Computed values

LaTeO (Cmce) by MACE-MPA-0 (machine-learned potential) -> isotropic shear modulus μ (Hill approximation) 22.47 GPa, modulus of elasticity (Hill average) 60.21 GPa, Poisson's ratio from the Hill-averaged bulk and shear moduli 0.340, polycrystalline longitudinal elastic wave velocity vl 3.716 km/s, isotropic aggregate VS 1.831 km/s, Debye temperature from elastic constants 214.2 K
RbLiHgTe2 (I-4m2) by PET-MAD-S 1.6 (machine-learned potential) -> isotropic shear modulus μ (Hill approximation) 8.26 GPa, modulus of elasticity (Hill average) 21.59 GPa, elastic tensor component C11 40.56 GPa, elastic tensor component C12 4.43 GPa, elastic tensor component C13 10.96 GPa, elastic tensor component C33 33.43 GPa
HfRh4In2Si (hafnium rhodium indium silicide) (P4/mmm) by MACE-MPA-0 (machine-learned potential) -> isotropic shear modulus μ (Hill approximation) 49.79 GPa, modulus of elasticity (Hill average) 136.2 GPa, elastic tensor component C11 221.5 GPa, elastic tensor component C12 144.9 GPa, elastic tensor component C13 146.8 GPa, elastic tensor component C33 231.5 GPa
ZrPt6Ag intermetallic (P4/mmm) by EAM (force field) -> isotropic shear modulus μ (Hill approximation) 29.75 GPa, modulus of elasticity (Hill average) 84.77 GPa, elastic tensor component C11 206.7 GPa, elastic tensor component C12 172.2 GPa, elastic tensor component C13 178.6 GPa, elastic tensor component C33 228.8 GPa
CsBiTe2 (cesium bismuth telluride) (R3m) by DFT (LDA) -> isotropic shear modulus μ (Hill approximation) 15.40 GPa, modulus of elasticity (Hill average) 39.53 GPa, elastic tensor component C11 45.87 GPa, elastic tensor component C12 20.19 GPa, elastic tensor component C13 22.00 GPa
EuNi2In2 (C2/m) by PET-OMat-S (machine-learned potential) -> isotropic shear modulus μ (Hill approximation) 24.32 GPa, modulus of elasticity (Hill average) 64.53 GPa, Poisson's ratio from the Hill-averaged bulk and shear moduli 0.327, polycrystalline longitudinal elastic wave velocity vl 3.449 km/s, isotropic aggregate VS 1.749 km/s, Debye temperature from elastic constants 212.1 K
As3 Ga2 In2 P1 (F-43m) by PET-OMAD-S (machine-learned potential) -> isotropic shear modulus μ (Hill approximation) 29.85 GPa, modulus of elasticity (Hill average) 76.85 GPa, elastic tensor component C11 85.94 GPa, elastic tensor component C12 47.40 GPa, elastic tensor component C44 40.02 GPa, Poisson's ratio from the Hill-averaged bulk and shear moduli 0.287
MgCu5 (P-62m) by EAM (force field) -> isotropic shear modulus μ (Hill approximation) 19.62 GPa, modulus of elasticity (Hill average) 55.37 GPa, elastic tensor component C11 107.2 GPa, elastic tensor component C12 88.55 GPa, elastic tensor component C13 94.50 GPa, elastic tensor component C33 215.7 GPa
B2PAs (I-42d) by DFT-PBEsol -> isotropic shear modulus μ (Hill approximation) 144.9 GPa, modulus of elasticity (Hill average) 331.6 GPa, elastic tensor component C11 310.6 GPa, elastic tensor component C12 76.62 GPa, elastic tensor component C13 78.07 GPa
LaScO3 (lanthanum scandate) (Imma) by MACE-MPA-0 (machine-learned potential) -> isotropic shear modulus μ (Hill approximation) 74.39 GPa, modulus of elasticity (Hill average) 191.3 GPa, Poisson's ratio from the Hill-averaged bulk and shear moduli 0.286, polycrystalline longitudinal elastic wave velocity vl 6.603 km/s, isotropic aggregate VS 3.615 km/s, Debye temperature from elastic constants 503.6 K
Cs2SnCl4I2 (I4/mmm) by MACE-MPA-0 (machine-learned potential) -> isotropic shear modulus μ (Hill approximation) 4.65 GPa, modulus of elasticity (Hill average) 11.70 GPa, elastic tensor component C11 16.09 GPa, elastic tensor component C12 5.09 GPa, elastic tensor component C13 5.16 GPa, elastic tensor component C33 10.64 GPa
Ta2W3Ti2 (R-3m) by PET-OMat-S (machine-learned potential) -> isotropic shear modulus μ (Hill approximation) 33.55 GPa, modulus of elasticity (Hill average) 95.06 GPa, elastic tensor component C11 233.7 GPa, elastic tensor component C12 164.8 GPa, elastic tensor component C13 168.7 GPa, elastic tensor component C33 241.5 GPa